{"compound": "Br-substituted a-HfO2, 5.0 of the initial 6.7 OH per nm² exchanged for Br", "system": "1.20 nm² surface cell", "method": "r2SCAN+rVV10", "remark": "a rebuilt layer, which a real surface needn't reach; one patch of a glass that a learned potential made", "number of broken back bonds per cell": 2}